Simulation summary

Calculations on the lanthanum lutetium scandium oxide La2LuScO6 [Pm] with r2SCAN (remark: doubtful: it includes the strain energy of another functional's geometry) yield an energy relative to the composition-weighted average of LaLuO3 and LaScO3 in their P21/m forms of 23.94 meV/atom.